Calculated properties

Q: What does r2SCAN ΔSCF on r2SCAN+rVV10 geometries give for a surface Hf atom (bonded to 6 O, and to Cl of the adsorbate; 1.9 Å below the adsorbate-free surface's top heavy atom; one of 2 alike) beside the adsorbed product of the step O-H* + Si2Cl6 → O-Si(SiCl3)Cl2* + HCl (SiCl3 = trichlorosilyl) on hydroxylated monoclinic HfO₂(1̄11) surface (2.3 terminal OH/nm², 2.3 bridging OH/nm²) (surface concentration Γ = 0.76 nm⁻²) (remark: its lab check passed, but had no case like this; its calibration, in a metal, may not carry over; the product may have lower forms; less sure, as electrons probably drifted into a level that the hole pulls down; less sure for a transition metal in a compound)?
A: The Hf 4f7/2 core ionization energy (relative to the vacuum level of the surface with no adsorbate, calibrated using one experimental peak) is 21.51 eV.